{"formula": "yttrium mononitride", "case": "slab cut parallel to the (001) plane, around 7 Å in thickness", "xc": "PBEsol", "electron affinity (EA) [eV]": 3.0}
{"formula": "InPb", "case": "slab cut parallel to the (010) plane, t_film ≈ 10 Å, surface ∥ parent {110}_cubic, outermost In → Tl", "xc": "PBEsol", "mean NN distance [angstrom]": 3.308, "vertical height h between the lowest and highest atoms [angstrom]": 8.421, "distance from a substituted site to the nearest host atom in the film [angstrom]": 3.318}
{"formula": "PtAu3", "sg": "C2/m, monoclinic", "case": "(010) surface plane, 5.7 Å thick film", "xc": "PBEsol", "work function Φ [eV]": 5.2}
{"formula": "SnGeSe2", "sg": "Pmc21", "case": "sheet, 2 layers", "xc": "PBEsol", "remark": "doubtful", "electron affinity (EA) [eV]": 4.1}